formula, symmetry, system, theory, remark, result
Cu6 Ir1 Rh1, #123, -, GAM, doubtful, density of states within about 0.2 eV of the Fermi energy 0.829 states/eV per atom
copper(I) antimonide, #139, -, DFT-r2SCAN, -, "density of states within about 0.2 eV of the Fermi energy 0.350 states/eV per atom; Fermi velocity averaged over the Fermi surface 8.898 10⁵ m/s; direction-averaged ω_p 7.745 eV; basal-plane Drude plasma energy ħω_p 7.742 eV; ħω_p,c 7.751 eV; ⟨ρλ⟩ (orientational average) 8.170 10⁻¹⁶ Ω m²"
Ca1 Y3, #123, -, DFT-PBEsol, -, "density of states within about 0.2 eV of the Fermi energy 1.629 states/eV per atom; Fermi velocity averaged over the Fermi surface 2.107 10⁵ m/s; direction-averaged ω_p 2.778 eV; basal-plane Drude plasma energy ħω_p 2.870 eV; ħω_p,c 2.585 eV; ⟨ρλ⟩ (orientational average) 18.01 10⁻¹⁶ Ω m²"
Sc4 Se3 Si1, #139, -, DFT-HSE06, -, density of states within about 0.2 eV of the Fermi energy 0.317 states/eV per atom
Cu1 Ni4 Ta1, #216, -, DFT-HSE06, -, density of states within about 0.2 eV of the Fermi energy 0.474 states/eV per atom
Ag1 Au2 Cu1 In2, #5, -, DFT (LDA), -, density of states within about 0.2 eV of the Fermi energy 0.256 states/eV per atom
Cu1 Ni1 Rh1 Zr1, #47, "ε = +4.5% along [001], all other strain components zero", rSCAN, -, density of states within about 0.2 eV of the Fermi energy 0.230 states/eV per atom; Fermi velocity averaged over the Fermi surface 3.600 10⁵ m/s
Ta2Se3, P21/m, -1% biaxial strain in the (010) plane, DFT-PBEsol, -, density of states within about 0.2 eV of the Fermi energy 0.378 states/eV per atom; strain energy E_s 2.406 meV/atom; ⟨σ_∥⟩ (tension positive) -2.081 GPa
Bi2 Pd1 Pt2, #166, biaxially strained by +2% in the (0001) plane, OFR2, -, density of states within about 0.2 eV of the Fermi energy 0.447 states/eV per atom; strain energy E_s 8.422 meV/atom; ⟨σ_∥⟩ (tension positive) 3.114 GPa
Ga1 In2 Zr3, #123, -, DFT (LDA), -, density of states within about 0.2 eV of the Fermi energy 0.716 states/eV per atom
Cu4 Mg1 Sc1, #216, "ε = +2% along [111], all other strain components zero", DFT-PBEsol, -, density of states within about 0.2 eV of the Fermi energy 0.535 states/eV per atom; strain energy E_s 3.693 meV/atom; uniaxial tensile stress (negative in compression) 4.034 GPa
Hf1 Pd1 Zn4, #123, -, SCAN, -, density of states within about 0.2 eV of the Fermi energy 0.427 states/eV per atom
Ge2 Se3, #166, -, LDA (VWN), -, density of states within about 0.2 eV of the Fermi energy 0.478 states/eV per atom
V6InSb, Pm-3, -, DFT (LDA), -, density of states within about 0.2 eV of the Fermi energy 1.595 states/eV per atom
Cu1 Ga1 Ge1, #216, -, DFT (LDA), -, density of states within about 0.2 eV of the Fermi energy 0.317 states/eV per atom; Fermi velocity averaged over the Fermi surface 11.22 10⁵ m/s; Hill shear modulus 28.20 GPa; Young's modulus (Voigt–Reuss–Hill average) 77.63 GPa; C11 134.0 GPa; C12 90.28 GPa
Co3MgC, Pm-3m, on the lattice of Co3ZnC, DFT-PBEsol, -, density of states within about 0.2 eV of the Fermi energy 0.698 states/eV per atom; spin polarization near the Fermi level -42.10 %; maximum site-projected spin moment 0.362 Bohr magnetons
Ni5 Sc1, #216, -, rSCAN, -, density of states within about 0.2 eV of the Fermi energy 1.317 states/eV per atom
Ag1 Au5, #187, -, r2SCAN+rVV10, -, density of states within about 0.2 eV of the Fermi energy 0.275 states/eV per atom
Ti3Al, Pmmn, -, PBEsol+SOC, -, density of states within about 0.2 eV of the Fermi energy 0.988 states/eV per atom
YNb2Ge2, I4/mmm, -, mBEEF, -, density of states within about 0.2 eV of the Fermi energy 0.284 states/eV per atom
Co1 Ni1 Zn1 Zr1, #216, uniaxial [111] strain of -0.5%, DFT-PBEsol, -, density of states within about 0.2 eV of the Fermi energy 0.827 states/eV per atom; Fermi velocity averaged over the Fermi surface 3.148 10⁵ m/s; strain energy E_s 0.195 meV/atom; uniaxial tensile stress (negative in compression) -1.007 GPa
Ba4AuZn, P4/mmm, -, DFT-HSE06, -, density of states within about 0.2 eV of the Fermi energy 0.930 states/eV per atom; Hill shear modulus 9.80 GPa; Young's modulus (Voigt–Reuss–Hill average) 24.34 GPa; C11 36.90 GPa; C12 7.84 GPa; C13 6.81 GPa
Mg4Rh3Ir, R-3m, -, revTPSS, -, density of states within about 0.2 eV of the Fermi energy 0.683 states/eV per atom
MoC, Cmcm, at 4 GPa, DFT-PBEsol, -, density of states within about 0.2 eV of the Fermi energy 0.477 states/eV per atom; Fermi velocity averaged over the Fermi surface 5.990 10⁵ m/s
stannic selenide, #194, -, r2SCAN+D3(BJ), -, density of states within about 0.2 eV of the Fermi energy 0.368 states/eV per atom; energy relative to the 1T phase 272.0 meV/atom
TiPdAu, I4mm, "-1.5% biaxial strain in the (110) plane, other dimensions held", HSEsol, -, density of states within about 0.2 eV of the Fermi energy 0.321 states/eV per atom; Fermi velocity averaged over the Fermi surface 5.395 10⁵ m/s; strain energy E_s 11.02 meV/atom; ⟨σ_∥⟩ (tension positive) -7.986 GPa
Ag2 Al1 Ba2, #71, in the Sr₂Ag₂Al lattice, HSE12s, -, density of states within about 0.2 eV of the Fermi energy 0.594 states/eV per atom
Ge2 Mo1 Ti3, #123, -, DFT-PBEsol, -, "density of states within about 0.2 eV of the Fermi energy 0.781 states/eV per atom; direction-averaged ω_p 3.314 eV; basal-plane Drude plasma energy ħω_p 2.891 eV; ħω_p,c 4.030 eV; ⟨ρλ⟩ (orientational average) 15.62 10⁻¹⁶ Ω m²; product of resistivity and electron mean free path in the ab plane 18.11 10⁻¹⁶ Ω m²"
La2 P1, #58, -, DFT-HSE06, -, "density of states within about 0.2 eV of the Fermi energy 0.977 states/eV per atom; Hill shear modulus 19.41 GPa; Young's modulus (Voigt–Reuss–Hill average) 49.88 GPa; Poisson's ratio from the Hill-averaged bulk and shear moduli 0.285; polycrystalline longitudinal elastic wave velocity v_l 3.549 km/s; speed of sound (shear waves, polycrystal) 1.947 km/s"
Ag1 Sn1 Ti6, #187, -, DFT-PBEsol, "doubtful: the average over energy may be far from the value at the Fermi level itself, and can even change the other way", density of states within about 0.2 eV of the Fermi energy 1.209 states/eV per atom
Co3 Pd1 Si4, #146, -, vdW-DF3-opt2, -, density of states within about 0.2 eV of the Fermi energy 0.424 states/eV per atom
C1 Ga2, #194, -, DFT-r2SCAN, -, density of states within about 0.2 eV of the Fermi energy 0.063 states/eV per atom